We ran HSE06+D3 on monoclinic arsenic triselenide [C2/m] (uniaxially strained by +2% along [010], zero transverse strain) and found that its calculated E$_{g}$^dir is 1.074 eV, its strain energy per atom is 3.157 meV/atom and its uniaxial stress (tension positive) is 2.111 GPa. Experiment gives unstrained As2Se3 (phase not stated) a smallest direct gap of 2.2 eV (single crystal, optical absorption and photoconduction). When SrCu2GeSe4 [I-42m] is calculated with SevenNet-l3i5 (machine-learned potential), the E$_{form}$ is -0.66 eV per atom.